First-principles data

| crystal | symmetry | system | theory | remark | result |
|---|---|---|---|---|---|
| ordered Mg1.5Zn0.5GeO3 | Pm, No. 6 | in the Mg3Sn2ZnO6 lattice | r²SCAN+rVV10 | without LO-TO splitting | highest phonon wavenumber at q = 0 (without LO–TO splitting) 602 cm⁻¹ |
| YScGe2O7 | C2, No. 5 | - | hybrid DFT (HSE06) | - | formation energy from the elements -2.7 eV/atom |
| La2SnPbO2 | P4mm | - | hybrid DFT (HSE06) | - | volume 24 Å3/atom |
| Hf3In | Pm-3n, No. 223 | - | LAK | - | formation energy from the elements -0.1 eV/atom |
| LiAgAl2S4 | I-4, No. 82 | - | vdW-DF-cx | - | harmonic mean of the directional hole effective masses 1.506 mₑ |
| ordered HgSe0.25S0.75 | Amm2, No. 38 | - | Stillinger-Weber (force field) | - | volume 28 Å3/atom |
| ordered Zr0.5Ti0.5VO4 | P1, No. 1 | - | hybrid DFT (HSE06) | - | formation energy from the elements -3.0 eV/atom |
| Rb2P3N3 | Fmmm, No. 69 | - | DFT (r2SCAN) | doubtful | orientationally averaged electronic relative permittivity εr,∞ 5.179; mean long-wavelength refractive index 2.276 |
| Zr2CuAl | Pmmm, No. 47 | - | DFT (PBEsol) | - | volume 18 Å3/atom |
| ordered Sc0.375In0.375Al0.25N | P2/m, No. 10 | uniaxial strain ∥ [010]: -3% | hybrid DFT (HSE06) | - | theoretical energy gap 3.1 eV |
| hexagonal close-packed Ir | - | under biaxial strain of +1.2% in the (11-20) plane | DFT (r2SCAN) | without LO-TO splitting | highest phonon wavenumber at q = 0 (without LO–TO splitting) 184 cm⁻¹ |
| Pt6MgAl | Fm-3m | - | DFT (r2SCAN) | without LO-TO splitting | highest phonon wavenumber at q = 0 (without LO–TO splitting) 284 cm⁻¹ |